Calculated properties

compound & space group & theory & volume per atom [Å^3/atom] \\
\hline
francium lead chloride Fr$_2$PbCl$_4$ & I4/mmm, tetragonal & DFT (PBEsol) & 39.1 \\